DFT results

1. Ca$_4$Pd$_3$Rh (space group P4/mmm), neutral Pd vacancy (site 3 of 3), supercell size: 32 atoms: DFT-HSE06 density of states within about 0.4 eV of the Fermi level 0.320 states/eV per atom
2. C$_8$Cr$_2$Mo$_4$TiW (space group Fmm2): DFT-r2SCAN density of states within about 0.4 eV of the Fermi level 0.439 states/eV per atom
3. Mg2Y3Au3Zn (space group Cm), neutral Y-on-Mg antisite, 27-atom cell: DFT-HSE06 density of states within about 0.4 eV of the Fermi level 0.587 states/eV per atom
4. RhRu$_2$Ta (space group P4/mmm), neutral antisite Ru on the Rh sublattice, supercell size: 32 atoms: DFT-HSE06 density of states within about 0.4 eV of the Fermi level 0.755 states/eV per atom
5. Ba$_6$PdRh (space group C2/m): TM density of states within about 0.4 eV of the Fermi level 0.815 states/eV per atom
6. Ag$_4$BiCa (space group F$\bar{4}$3m): DFT-r2SCAN density of states within about 0.4 eV of the Fermi level 0.341 states/eV per atom
7. Ag$_5$Al$_9$Ca$_6$Pd (space group P1), dopants on mutually distant sites: DFT (LDA) density of states within about 0.4 eV of the Fermi level 0.473 states/eV per atom
8. Hf3CrAl2C2 (space group P3m1), B substituting for C (next to 3 Cr and 3 Hf), 1 in 8: DFT-PBEsol density of states within about 0.4 eV of the Fermi level 0.462 states/eV per atom, spin polarisation near the Fermi level 2.76 %, net spin moment of the cell 3.894 μB, largest spin moment on one atom 1.250 μB
9. CaNi$_4$O$_8$ (space group R$\bar{3}$m), S atom occupying a Ni lattice site (site 1 of 2), substituted fraction x = 1/8: HSE12s (remark: doubtful: the run may have ended in a false, metastable or unconverged electronic or spin state) density of states within about 0.4 eV of the Fermi level 0.063 states/eV per atom, spin polarisation near the Fermi level 66.56 %
10. BaGe$_4$Rh$_6$ (space group P$\bar{6}$m2), neutral antisite Ba on the Rh sublattice (5-fold site), supercell size: 33 atoms: DFT-HSE06 density of states within about 0.4 eV of the Fermi level 0.318 states/eV per atom
11. B8 AlP, neutral interstitial P, supercell size: 48 atoms: DFT-r2SCAN density of states within about 0.4 eV of the Fermi level 0.115 states/eV per atom
12. Ag$_9$Au$_3$Sn$_4$ (space group P3m1), Pd atom occupying an Ag lattice site (site 4 of 9), x_Pd = 2.78%: DFT-r2SCAN (remark: doubtful) density of states within about 0.4 eV of the Fermi level 0.339 states/eV per atom
13. La2NiO4 (space group Cmce), P substituting for O (next to 2 Ni), 12.5% P: BEEF-vdW density of states within about 0.4 eV of the Fermi level 0.377 states/eV per atom, spin polarisation near the Fermi level -25.67 %, net spin moment of the cell 1.368 μB, largest spin moment on one atom 0.443 μB
14. Hf$_2$MgRh$_4$Zn (space group R$\bar{3}$m): DFT-r2SCAN (remark: doubtful) density of states within about 0.4 eV of the Fermi level 0.254 states/eV per atom
15. Al$_7$Ba$_2$Mg (space group P$\bar{4}$m2), Pb atom occupying a Mg lattice site, substituted fraction x = 1/4: r2SCAN+SOC density of states within about 0.4 eV of the Fermi level 0.267 states/eV per atom
16. Hf$_3$Pd$_3$Zn$_2$ (space group P6$_3$/mcm), In atom occupying a Pd lattice site, substituted fraction x = 1/12: DFT-r2SCAN density of states within about 0.4 eV of the Fermi level 0.539 states/eV per atom
17. N$_3$Zr$_4$ (space group Cmmm): WC density of states within about 0.4 eV of the Fermi level 0.403 states/eV per atom
18. Pt6Ni5Zn (space group Immm): DFT-r2SCAN density of states within about 0.4 eV of the Fermi level 0.900 states/eV per atom, spin polarisation near the Fermi level -57.96 %, largest spin moment on one atom 1.056 μB
19. Ba$_2$Pt$_3$Si$_4$Zn (space group C222): BEEF-vdW density of states within about 0.4 eV of the Fermi level 0.476 states/eV per atom
20. Ca4Sn2N (space group I41/amd), O substituting for N, 1 in 4: DFT (LDA) density of states within about 0.4 eV of the Fermi level 0.476 states/eV per atom
21. CHf$_3$N$_3$Zr$_3$ (space group P1): optB88-vdW density of states within about 0.4 eV of the Fermi level 0.562 states/eV per atom
22. W3MoGe2Si6 (space group Pm), neutral Si vacancy (next to 4 Ge, 1 Mo, 1 Si and 4 W), 24-atom cell: DFT-r2SCAN density of states within about 0.4 eV of the Fermi level 0.358 states/eV per atom
23. CuGa$_4$Pt$_3$Y$_2$ (space group P$\bar{4}$m2), neutral interstitial Y, supercell size: 30 atoms: DFT-PBEsol (remark: doubtful: it relaxed to a cell whose proportions differ from the given one's by over 8%) density of states within about 0.4 eV of the Fermi level 0.472 states/eV per atom
24. AsPt$_5$Zr (space group P4/mmm), Sn atom occupying an As lattice site, substituted fraction x = 1/4: vdW-DF3-opt2 density of states within about 0.4 eV of the Fermi level 0.407 states/eV per atom